First-principles data

With ωB97M-V without VV10//ωB97X-D3(BJ), we obtain for gaseous Cr(CO)4(PF3) (name: tetracarbonyl(trifluorophosphine)chromium) (remark: not checked against measurements) an average static electronic dipole polarizability of 17.9 Å3.
Calculations on gaseous Cr(CO)4(NH3) (name: amminetetracarbonylchromium) with ωB97M-V without VV10//ωB97X-D3(BJ) (remark: not checked against measurements) yield an average static electronic dipole polarizability of 16.1 Å3.
With ωB97M-V without VV10//ωB97X-D3(BJ), we obtain for gaseous V(OH)(OEt)3 (name: triethoxo(hydroxo)vanadium) (remark: not checked against measurements) an average static electronic dipole polarizability of 19.6 Å3.
Calculations on gaseous Co(CO)(NO)(NMe3) (name: carbonyl(nitrosyl)(trimethylamine)cobalt) with ωB97M-V without VV10//ωB97X-D3(BJ) (remark: not checked against measurements; spin-contaminated) yield an average static electronic dipole polarizability of 16.2 Å3.
With ωB97M-V without VV10//ωB97X-D3(BJ), we obtain for gaseous LaH(OEt)2 (name: diethoxohydridolanthanum) (remark: not checked against measurements) an average static electronic dipole polarizability of 16.8 Å3.
Calculations on gaseous Si(OMe)3(dmp) (name: (3-dimethylaminopropyl)trimethoxysilane) with ωB97M-V without VV10//ωB97X-D3(BJ) (remark: not checked against measurements) yield an average static electronic dipole polarizability of 21.2 Å3.
Calculations on gaseous YCl2(NMe2) (name: dichloro(dimethylamido)yttrium) with ωB97M-V without VV10//ωB97X-D3(BJ) (remark: not checked against measurements) yield an average static electronic dipole polarizability of 15.1 Å3.
With ωB97M-V without VV10//ωB97X-D3(BJ), we obtain for gaseous VO(OEt)3 (name: triethoxooxovanadium) (remark: not checked against measurements) an average static electronic dipole polarizability of 19.3 Å3.